Simulation summary

chromium phosphorus tetrasulfide [#12]
functional: r2SCAN+rVV10
effective mass of electrons: 0.89 m0